Simulation summary

PBEsol predicts that cubic CdSrNa$_2$Cl$_6$ [Fm$\bar{3}$m] has a V/N of 30.4 Å³ per atom. r2SCAN predicts that hexagonal Zn$_3$NiIr$_2$Ti$_3$ [P$\bar{6}$2m] (same cell size and shape as Ti$_3$Ir$_2$NiAl$_3$) has a nearest-neighbor distance averaged over all atoms of 2.549 angstrom and an average of the 2 shortest interatomic distances from the Zn site of 2.419 angstrom. LC-ωPBE gives Mg2ZnN2 [I4/mmm] (at 4 GPa) a calculated lowest direct band-gap energy E$_{dir}$ of 6.240 eV. vdW-DF3-opt1 gives tetragonal InTi$_3$Si$_2$ [P4/mmm] (same cell size and shape as Ti$_3$InAl$_2$) a density of states within about 0.2 eV of the Fermi energy of 0.709 states/eV per atom.